Calculated properties

Crystal, Case, Method, Remark, "O 1s BE (vs. E_vac of the adsorbate-free surface, one-point calibration to experiment) [eV]", O 1s core-level shift with respect to the substrate line [eV]
hydroxylated (-111) surface of monoclinic ZrO2 with 4.5 bridging OH groups per nm², "surface O atom (bonded to 2 Zr, and to O of the adsorbate; 0.3 Å below the adsorbate-free surface's top heavy atom) beside adsorbed atomic O, coverage 0.75 per nm²", HSE06 ΔSCF on r²SCAN+rVV10 geometries, "its lab check passed, but had no case like this; a bond of the surface opens; less sure, as electrons probably drifted into a level that the hole pulls down", 536.67, 2.04
aminated m-HfO2(001) with 3.8 bridging NH2/nm² and 3.8 bridging OH/nm², "surface O atom (bonded to 2 Hf, and to B of the adsorbate; 0.3 Å below the adsorbate-free surface's top heavy atom) beside intact adsorbed BF3, coverage 0.95 per nm²", HSE06 ΔSCF on r²SCAN+rVV10 geometries, "its lab check passed, but had no case like this; the surface is metastable, as it has a lower form", 535.70, 1.01